crystal	space group	theory	bulk modulus [GPa]
stannite BeCu₂Se₄Sn	-	r2SCAN+rVV10	71
Gd4Al4O11	Pm	r2SCAN meta-GGA	182